Formula  Space group  System  Functional  Remark  Surface energy [J m-2]
La$_{2}$PtPd$_{2}$  Immm, No. 71  (001) surface plane, 12.1 Å slab  r²SCAN+SOC  doubtful: it includes the strain energy of another functional's geometry  1.4
Nb$_{4}$O$_{5}$  P4$_{2}$/nmc, No. 137  (001) surface plane, 7.2 Å slab  SG4  doubtful: it includes the strain energy of another functional's geometry  2.1
Cs2Te3  Immm  (100) surface, 4.4 Å film  LAK  doubtful: it includes the strain energy of another functional's geometry  0.1
Rh$_{4}$NiZn  C2/m, No. 12  (010) surface plane, 11.8 Å slab  PET-OMat-S (machine-learned potential)  -  2.3
PtAu$_{4}$Ag$_{4}$  I4/mmm, No. 139  (110) surface plane, 12.1 Å slab  GGA-PBEsol  -  1.1
Co2AgAl  P-6m2  (11-20) surface, 8.0 Å film  r²SCAN+rVV10  doubtful: it includes the strain energy of another functional's geometry  1.7
RhInBi  F-43m  (110) surface, 6.8 Å film  r²SCAN+SOC  -  0.7
InMnF$_{3}$  C2/m, No. 12  (100) surface plane, 10.8 Å slab  r²SCAN  not the ground state  0.2
V$_{3}$W$_{3}$Ge$_{2}$  R32, No. 155  (10$\bar{1}$0) surface plane, 3.9 Å slab  PET-OMat-S (machine-learned potential)  -  2.3
CaZnSn  F$\bar{4}$3m, No. 216  (110) surface plane, 7.0 Å slab  PET-MAD-S 1.6 (machine-learned potential)  -  0.9
Sc$_{5}$IrNi$_{4}$  P4/mmm, No. 123  (110) surface plane, 4.4 Å slab  PET-OMat-S (machine-learned potential)  -  1.2
InAl$_{2}$P$_{2}$Sb  P3m1, No. 156  (11$\bar{2}$0) surface plane, 8.1 Å slab  r²SCAN  -  0.5
VRu2Ga  Fm-3m  (110) surface, 8.4 Å film  r²SCAN  -  2.6
MgCu$_{5}$  C2/m, No. 12  (100) surface plane, 11.6 Å slab  GGA-PBEsol  -  1.9
YbHg$_{2}$  P6/mmm, No. 191  (11$\bar{2}$0) surface plane, 9.7 Å slab  PET-OMat-S (machine-learned potential)  -  0.8
Y$_{4}$AgZn  P4/mmm, No. 123  (101) surface plane, 10.2 Å slab  r²SCAN  -  1.3